First-principles data

| crystal | symmetry | case | functional | remark | result |
|---|---|---|---|---|---|
| gas-phase reaction [ZnCl(OH)]2 → 2 ZnCl(OH) | - | - | a collision-limit estimate on PBE0-D3(BJ) | not checked against measurements | log10 of an upper bound on the high-pressure rate constant in s⁻¹ (200 °C) 0.0; log10 of an upper bound on the high-pressure rate constant in s⁻¹ (300 °C) 3.2; log10 of an upper bound on the high-pressure rate constant in s⁻¹ (400 °C) 5.5 |
| AlTa3C2 MAX phase | - | - | PBEsol + Boltzmann transport | the same calculation in r2SCAN missed its lab check | electron mean free path at 295 K, as ρλ over the phonon-limited resistivity (along a) 29.6 nm; electron mean free path at 295 K, as ρλ over the phonon-limited resistivity (along c) 26.3 nm; current-weighted electron mean free path at 295 K (along a) 31.6 nm; current-weighted electron mean free path at 295 K (along c) 28.1 nm |
| nonpolar orthorhombic Pbcn polymorph of Hf0.5Zr0.5O2 in which Ga occupies 3.12% of the metal positions and F occupies 1.56% of the anion positions | - | stress-free, one quasi-random Zr16Hf15GaO63F cell | HSE06 on r2SCAN+rVV10 geometries | not checked against measurements | energy relative to the polar Pca21 phase 13.5 meV per formula unit |
| rutile cell of 8 TiO2 formula units in which hafnium replaces 1 of the titanium atoms | - | (101) film clamped to the lattice of RuO2, space group P-1 | GGA-PBEsol | not checked against measurements; for one orientation of the dopants | strain energy relative to the stress-free cell 40.4 meV per formula unit; mean in-plane stress (positive if tensile) -8.5 GPa; strain imposed on the film's plane through the basal lattice constant (positive if tensile) -3.56 %; strain imposed on the film's plane through lattice constant c (positive if tensile) 3.94 % |
| Cl_O in amorphous In-Zn oxide (In:Zn = 1:2) | - | at an O site originally bonded to Zn at 1.96 Å, Zn at 2.03 Å, In at 2.06 Å, In at 2.46 Å, Fermi level at the conduction band minimum, against ½Cl2 and ½O2 | HSE | a learned potential made the glass; not checked against measurements; one site in one model; the ion has left its site, so it's more like an interstitial near a neutral vacancy | formation energy (charge -1) 2.02 eV |
| a 3-atom Cu cluster on Ir(111) | - | lowest flat-lying form | r2SCAN+rVV10 | - | shortest Cu-Cu distance within the cluster 2.52 Å; shortest distance to a surface Ir atom 2.50 Å; net Bader charge on the cluster 0.61 e; net Hirshfeld spin moment on the cluster 0.0 μB; adhesion energy against the free cluster frozen in this shape (positive if bound) 7.99 eV |
| thermal Rh ALD on Rh(111) using a CpRh(CO)2/NH3/H2 pulse sequence | - | doses: 10 Pa for 2 s then 100 Pa for 10 s then 100 Pa for 10 s, with 5 s purges | a mean-field microkinetic model on optB88-vdW//rev-vdW-DF2 (worse than guessing on published processes) | this model missed its lab check; the model has no sink for the precursor's carbon, so any that stays limits growth; self-limited growth, with solid C favoured | net Rh growth per cycle (100 °C) 0.20 atoms/nm²; net Rh growth per cycle (300 °C) 5.7 atoms/nm² |
| amorphous Si3N4 with surface densities of 4.3 NH2 and 4.3 NH per nm² | - | reaction N-H* + BuCCH → N-(BuCCH·H)* (BuCCH = 1-hexyne), 1.16 nm² cell, gas at 10 Pa | transition-state theory on ωB97M-V//r2SCAN+rVV10 | r2SCAN+rVV10 missed its lab check on sticking probabilities; its edge-sharing tetrahedra may be unusually reactive; one patch of a glass that a learned potential made; the slab has a lower form; with estimated vibrations | Arrhenius activation energy of the reaction from the adsorbed state (250 °C) 1.93 eV; log10 of the rate constant of the reaction from the adsorbed state in s⁻¹ (250 °C) -7.1; log10 of the reverse rate constant in s⁻¹ (250 °C) -15.5; log10 of the reaction probability per collision (250 °C) -17.2 |
| amorphous Ta2O5 with 4.7 OH per nm² | - | reaction BuSH → SBu* + H* (by S-H scission; BuSH = butanethiol), 1.27 nm² cell | ωB97M-V//r2SCAN+rVV10 | not checked against measurements; one patch of a glass that a learned potential made; the slab has a lower form | reaction energy (from the separated reactants to the adsorbed products) -0.73 eV |
| the reaction CH3N* → CH2N* + H* on Si-terminated tetragonal WSi2(112) | - | - | RPBE//rev-vdW-DF2 | the surface itself rearranges | activation barrier from the adsorbed reactant 1.34 eV |
| Si dangling bond (backed by two Si and one O) with added SH near the interface of HfO2 on Si(001) | - | 0.5 Å into the Si from interface 1, the upper (001) face of Si against HfO2 | HSE | one site in one model; the passivant also bonds to other atoms | net spin moment (charge state 0) 0.00 μB |
| elementary step BCl2* + * → BCl* + Cl* on Cu(111) | - | - | RPBE//rev-vdW-DF2 | - | activation barrier from the adsorbed reactant 0.30 eV |
| Nb5Se4 | I4/m | r2SCAN structure | LAK | - | product ρλ of resistivity and mean free path (constant mean free path, along a) 26.4 ×10⁻¹⁶ Ω m²; product ρλ of resistivity and mean free path (constant mean free path, along c) 14.6 ×10⁻¹⁶ Ω m²; product ρλ of resistivity and mean free path (constant mean free path, from the conductivity's mean over directions) 20.8 ×10⁻¹⁶ Ω m² |
| clean TiN(100) surface | - | reaction [C4H9S]* + Mo(NMe2)4 → NMe2* + [C4H9S]Mo(NMe2)3 (Mo(NMe2)4 = tetrakis(dimethylamido)molybdenum) at a full inhibitor layer of butanethiol (bound by BuSH → C4H9S* + ½ H2; 5.6 per nm²), less one molecule per cell,, 1.78 nm² cell | optB88-vdW//r2SCAN+rVV10 | not checked against measurements; from a constrained structure, not a true saddle; its electronic state is in doubt; the reference layer relaxed to a lower form | transition-state energy (relative to the separated reactants) 3.06 eV; activation barrier (from the adsorbed state) 4.01 eV |
| half-monolayer (2×1) phase of O in triply coordinated sites on Mo(110) | - | C atom (in CH3; bonded to 3 H, and to 2 Mo of the surface) of reacted InMe3 (split into CH3In (on Mo) and 2 × CH3 (on Mo)), coverage 0.89 per nm² | RPBE ΔSCF on r2SCAN+rVV10 geometries | not checked against measurements; other products may be lower | core-level C 1s binding-energy shift (relative to C bonded to 3 H and In in gaseous InMe3, after adding the adsorbate-free surface's work function) -0.89 eV |
| N-doped Pca2₁ ZrO2 with N substituting on 3.12% of the anion sublattice and compensating O vacancies on 1.56% of O sites | - | (111) film at 0% biaxial strain, Zr32O61N2 cell, single domain, axis 1 the long one and 3 along the polarization as counted from fluorite | r²SCAN | not checked against measurements | elastic constant C11 356 GPa; elastic constant C22 386 GPa; elastic constant C33 389 GPa; elastic constant C23 130 GPa; elastic constant C13 107 GPa; elastic constant C12 138 GPa |